[rev-vdW-DF2] dissociation step *IrH(PF3)3 → *IrH(PF3)2 + *PF3 on the (111) facet of Ir (remark: the saddle is mainly another motion than the bond's breaking): breaking Ir-P bond distance at the TS = 2.43 Å, magnitude of the imaginary frequency at the transition state in the rigid-slab approximation = 48 cm⁻¹, q_Bader(ads) at the TS = 0.01 e, E_ZPE(TS) − E_ZPE(IS) = -0.01 eV
[ωB97M-V/SMD//B3LYP-D4] solute Si(NHSiH3)2(NH2)-NHSiH3 in liquid H2O, before reaction begins at the bond denoted by the dash: Wiberg bond index (WBI) for the Si-N bond to the departing group = 0.75, IAO partial charge of the central Si = 1.76 e, IAO charge on the leaving N = -1.20 e, HOMO energy level (E_HOMO) = -9.426 eV, LUMO eigenvalue (state may have diffuse character) = 0.859 eV
[r2SCAN molecular dynamics] cubic silicon carbide [F-43m, no. 216], primary knock-on carbon atom, 4-fold coordinated by Si, 184 atoms in the cell, 0 K, knock-on direction ≈3° from [110] and 33° from an outward bond vector, C atom 3.1 Å ahead and 0.2 Å off that line (remark: not checked against measurements): displacement threshold energy Ed for creating a stable defect of any kind = 23.7 eV, Ed (Frenkel defect, not necessarily of the primary knock-on atom) = 26.0 eV
[r²SCAN] orthorhombic dinickel silicide [Pnma, no. 62], B at an interstitial site (B_i): point-defect relaxation volume from a 192-site supercell calculation = 9.9 Å³, shortest defect–Ni distance = 1.87 Å, Bader charge on the B point-defect atom = -0.67 e
[ωB97X-D3(BJ)] gaseous AlCl2(NEt2), name: dichloro(diethylamido)aluminium: stockholder (Hirshfeld) charge on Al = 0.54 e, per-atom Cl Hirshfeld charge = -0.20 e, q_Hirshfeld(NEt2) = -0.13 e
[rev-vdW-DF2] *Ta(C2H5)(CH3)3Cl → *Ta(CH3)3Cl + *C2H5 on the Al-terminated (110) facet of Al3Ta: breaking Ta-C bond distance at the TS = 2.98 Å, magnitude of the imaginary frequency at the transition state in the rigid-slab approximation = 90 cm⁻¹, q_Bader(ads) at the TS = -1.98 e, E_ZPE(TS) − E_ZPE(IS) = -0.01 eV
[ωB97M-V//ωB97X-D3(BJ)] gas-phase ion-pair process e⁻ + AlF2(NH2) → AlF2⁺ + NH2⁻ + e⁻ (remark: not checked against measurements): Eth (thermochemical, 0 K) = 12.57 eV
[r2SCAN+rVV10] bare W(110), HfCl4 adsorbed on a full inhibitor layer of tris(dimethylamino)(methyl)silane (bound by SiMe(NMe2)3 → SiC5H15N2* + C2H6N*; 1.3 per nm²), 1.48 nm² cell (remark: not checked against measurements): energy change on adsorption of the intact molecule (negative if bound) = -0.48 eV
[r2SCAN+rVV10] hydroxylated α-cristobalite SiO2(101) (single silanols, 4.9 OH/nm²), C atom (in CH3Cl3Mo; bonded to 3 H and Mo) of the adsorbed product of the step O-MoCl4* + AlMe3 → O-MoMeCl3* + AlMe2Cl (earlier: MoCl5 binds at O-H and loses Cl as HCl), θ = 0.61 nm⁻² (remark: the product may have lower forms): smallest bonded C–H distance = 1.09 Å, distance from C to its farthest bonded H neighbor = 1.10 Å, bond length d(C-Mo) = 2.09 Å, height above the topmost non-hydrogen atom of the adsorbate-free surface = 2.7 Å
[HSE06 ΔSCF on r2SCAN+rVV10 geometries] 2×1-reconstructed Si(100) slab with both atoms of every dimer singly F-terminated, O atom (bonded to 2 Si of the surface) of reacted N2O (split into N2 (with no bond to the surface) and O (on Si)), θ = 0.85 nm⁻² (remark: not checked against measurements; other products may be lower): ΔBE(O 1s) vs. O bonded to N in N2O(g) = -3.82 eV
[transition-state theory on optB88-vdW//r2SCAN+rVV10] amorphous Al2O3 with 7.2 OH/nm², reaction [C3H4F3S]* + MoO2Cl2 → Cl* + [C3H4F3S]MoO2Cl at a full inhibitor layer of CF3C2H4SH (bound by CF3C2H4SH + OH* → C3H4SF3* + H2O; 2.7 per nm²), less one molecule per cell,, supercell area 1.11 nm², p_gas = 10 Pa (remark: not checked against measurements; an unconfirmed saddle; one patch of a glass that a learned potential made; other bonds change too; the slab has a lower form; with estimated vibrations): log₁₀ of the net reaction rate per surface site (s⁻¹) at 250 °C, side reactions ignored = 4.2, log₁₀ of the net reaction rate per surface site (s⁻¹) at 400 °C, side reactions ignored = 4.1, log₁₀ of the net reaction rate per surface site (s⁻¹) at 550 °C, side reactions ignored = 4.1
[RPBE//rev-vdW-DF2] the reaction 7/3 Al(CH3)3(g) + TiF4(g) → TiAl(s) + 4/3 AlF3(g) + 7/2 C2H6(g) (remark: this method missed its lab check, putting depositions too far uphill): ΔE_rxn (electronic) = -1.82 eV, reaction free energy ΔG(T = 200 °C, pi = 1 bar for each gas) = -1.68 eV, reaction free energy ΔG(T = 300 °C, pi = 1 bar for each gas) = -1.70 eV, reaction free energy ΔG(T = 400 °C, pi = 1 bar for each gas) = -1.71 eV